Within ωB97X-D3(BJ), gaseous W(CO)(NO) (name: carbonyl(nitrosyl)tungsten) is found to have a zero-point energy of 0.431 eV, a lowest harmonic wavenumber of 104 cm-1 and a highest harmonic wavenumber of 2024 cm-1.
gaseous W(CO)4(PH3)⁺ (doublet, cation of: tetracarbonyl(phosphine)tungsten) was studied in ωB97X-D3(BJ), where its zero-point energy equals 1.646 eV.
gaseous TeH(NEtMe) (name: (ethylmethylamido)hydridotellurium) was studied in ωB97X-D3(BJ), where its zero-point energy equals 3.207 eV.
gaseous SiMeCl3⁻ (doublet, anion of: trichloro(methyl)silane) was studied in ωB97X-D3(BJ), where its zero-point energy equals 1.113 eV, its lowest harmonic wavenumber equals 100 cm-1 and its highest harmonic wavenumber equals 3161 cm-1.
Within ωB97X-D3(BJ), gaseous CrS3 (name: chromium trisulfide) is found to have a zero-point energy of 0.108 eV.
gaseous Ta(NEt2) (name: (diethylamido)tantalum) was studied in ωB97X-D3(BJ), where its zero-point energy equals 3.791 eV.
Within ωB97X-D3(BJ), gaseous PtO(OH) (name: hydroxooxoplatinum) is found to have a zero-point energy of 0.420 eV.
Within ωB97X-D3(BJ), gaseous ReOF5 (name: pentafluorooxorhenium) is found to have a zero-point energy of 0.436 eV, a lowest harmonic wavenumber of 124 cm-1 and a highest harmonic wavenumber of 1119 cm-1.